Crystal  Space group  Case  Theory  Remark  Result
substitutional S (Si site) at the (101) twin boundary of NiSi in the MnP structure  -  1.98 solute atoms per nm²  r2SCAN  a lower structure may exist  shortest S–Ni interatomic distance 2.16 Å; shortest S–Si interatomic distance 2.73 Å; Bader charge qB of the S impurity -0.67 e; GB expansion along the plane normal, referenced to the clean GB 0.05 Å
InGaZnO4  No. 10  (Mg_Zn–F_i) defect complex, Ga and Zn ordered in rows, charge -1, atom: F with 1 Mg at 1.91 Å, 1 Ga at 1.95 Å, 1 Zn at 2.01 Å and 6 O at 2.32 to 2.48 Å, part of the defect  r2SCAN ΔSCF  such values missed their lab check, which had only other elements  F 1s BE shift referenced to the fluorine-on-oxygen defect with charge +1 -2.04 eV; initial-state term of ΔEB(F 1s) (reference: F on the O site, defect charge +1) -2.62 eV; final-state component of the F 1s CLS (vs. F_O with q = +1) 0.58 eV
amorphous HfO2 with 6.7 OH/nm²  -  reaction [C6H5N]H* + Hf(NEtMe)4 → [C6H5N]Hf(NEtMe)3* + HNEtMe (Hf(NEtMe)4 = tetrakis(ethylmethylamido)hafnium) at a full inhibitor layer of aniline (bound by aniline + OH* → C6H6N* + H2O; 4.2 per nm²), less one molecule per cell,, 1.19 nm² cell, gas at 10 Pa  transition-state theory on HSE06-D3(BJ)//r2SCAN+rVV10  not checked against measurements; crowded by its periodic images; one patch of a glass that a learned potential made; with estimated vibrations  activation energy of the reaction from the adsorbed state, from the local Arrhenius slope at 250 °C 1.09 eV; log10 of the rate constant from the adsorbed state in s⁻¹ at 250 °C 2.5
aqueous equilibrium C6H22N4⁴⁺ ⇌ C6H21N4³⁺ + H⁺  -  ligand, in any protonation state: triethylenetetramine  ωB97M-V/SMD//B3LYP-D4 with no outer waters and a literature proton hydration energy  this method missed its lab check; the method's mean absolute error on like measurements is 3.0 log units  acid ionization constant (pK_a) at 25 °C -0.9; ΔrG° at 25 °C -5.2 kJ/mol
the reaction MoF* → Mo* + F* on Mo(111)  -  -  rev-vdW-DF2  this method puts whole depositions too far uphill  ΔrE for separately adsorbed species 0.30 eV
the reaction SiI2CH3* → SiICH3* + I* on Cu(111)  -  -  harmonic transition-state theory on rev-vdW-DF2  this method missed its lab check on barriers; the saddle is mainly another motion than the bond's breaking; further bonds break past the saddle  log₁₀ of the forward rate constant kf (s⁻¹) at 200 °C 7.3; log₁₀ of the forward rate constant kf (s⁻¹) at 300 °C 8.6; log₁₀ of the forward rate constant kf (s⁻¹) at 400 °C 9.4; lg(k_rev/s⁻¹) at 300 °C, site-normalised, unit coverages 13.1
CH2C(C)OH adsorbed on the Ir (211) facet  -  -  rev-vdW-DF2  this method missed its lab check  formation energy taking CH4(g), H2O(g) and H2(g) as reference states 2.48 eV
complex-formation step [Au(H2O)2]⁺ + C5H7O2⁻ → [Au(C5H7O2)(H2O)] + H2O in aqueous medium  -  ligand, in any protonation state: acetylacetonate  ωB97M-V/SMD//B3LYP-D4 with no outer waters  this method missed its lab check; the method's mean absolute error on like measurements is 8.1 log units  log10 of the association constant at 25 °C 19.2; ΔrG° at 25 °C -109.7 kJ/mol
the reaction SiHCl3* → SiHCl2* + Cl* on Si-terminated TaSi2(10-12)  -  -  r2SCAN+rVV10//rev-vdW-DF2  the same calculation in rev-vdW-DF2 missed its lab check; a lower path, on which other bonds change too, may exist  Ea from the adsorbed reactant 0.54 eV; energy of the activated complex relative to the reactant in the gas phase 0.13 eV
amorphous In-Ga-Zn-O (In:Ga:Zn = 1:4:1)  -  H atom (of a hydroxyl; nearest O at 0.969 and 2.34 Å; its O has Ga at 1.92 Å (which has 5 O), Ga at 2.02 Å (4 O)) at interstitial H (charge -1; as a hydroxyl; nearest metals Ga at 2.4 Å, Ga at 2.5 Å, Ga at 2.9 Å, In at 3.1 Å and Ga at 3.3 Å)  r2SCAN  such values missed their lab check, which had only other elements; a learned potential made the glass; metals trap two of the electrons, and in HSE06 such forms are almost never as stable as charge +1  ²H QCC (C_Q) 0.291 MHz; quadrupolar asymmetry 0.05
amorphous MgAl2O4  -  reaction Mg-O + H2O → Mg-OH + H-O of one molecule with one Mg-O bond, at one 1.97 Å bond picked for a low transition state, with the attacked Mg bonded to 5 O, and the leaving O to 1 Al and 2 Mg at angles of 94° and 137° to the bond  PBE0-D3(BJ) on r2SCAN+rVV10 geometries  a learned potential made the glass; the molecule falls apart with no barrier; the attacked bond doesn't fully break  theoretical zone-center band gap of the reacted supercell 5.85 eV
m-Hf0.5Zr0.5O2 (111) slab in vacuum (P21/c, 5 cation layers)  -  Hf and Zr in alternate planes, at -1.5% biaxial strain, bare  r2SCAN+rVV10  not checked against measurements; the k-mesh can miss a band edge  ionization energy of the surface with the higher vacuum level 7.26 eV; lower of the two faces' vacuum levels minus the valence band edge energy 7.23 eV; electron affinity (EA) at the higher-vacuum-level face 2.94 eV; EA (lower-vacuum-level face) 2.91 eV; theoretical E_gap (counting any surface states) 4.32 eV
gas-phase reaction Si(CH3)3(N(CH3)2) + Si(OH)(NH2)3 → Si(CH3)3(OSi(NH2)3) + HN(CH3)2  -  second reactant: a molecular model of a silanol on nitride; surface modeled: silicon nitride  CCSD(T)//ωB97X-D3(BJ)  not checked against measurements  reaction enthalpy ΔHr (298 K) -68.7 kJ/mol
scission of chemisorbed Mo(CO) into adsorbed Mo and adsorbed CO on tetragonal MoSi2(112) terminated by Si  -  -  rev-vdW-DF2  this method puts whole depositions too far uphill  ΔrE for separately adsorbed species 1.21 eV
reaction TiBr4* + Si* → TiBr3* + SiBr* on Si-terminated C54-TiSi2(111)  -  -  harmonic transition-state theory on optB88-vdW//rev-vdW-DF2  the same calculation in rev-vdW-DF2 missed its lab check on barriers; the barrier may be too low, as DFT didn't follow the whole path  lg(k_rev/s⁻¹) at 300 °C, site-normalised, unit coverages 7.9
Ti6O  No. 163  r2SCAN structure  PBEsol  -  ⟨vF⟩ 2.07 ×10⁵ m/s